Calculated properties

formula, symmetry, functional, remark, highest Γ-point phonon frequency [1/cm]
rhombohedral TaLaMg₂O₆, "R3̄, No. 148", MACE-MPA-0+D3(BJ) (machine-learned potential), without LO-TO splitting, 754
monoclinic Al₂Ga₃AsSb₄, "Cm, No. 8", GGA-PBEsol, without LO-TO splitting, 321